[r2SCAN] calcium fluoride (Fm3̄m), complex formed by a F vacancy and O replacing F (remark: the host may rearrange around O_F–v_F(+2); the host may rearrange around O_F(+1)): pair binding energy (O_F• + V_F• ⇌ (O_F-V_F)••, energy released on pairing) = -0.39 eV
[r²SCAN+rVV10] TaTl₂NaS₄ (Pmn2₁): theoretical direct band gap with SOC = 2.30 eV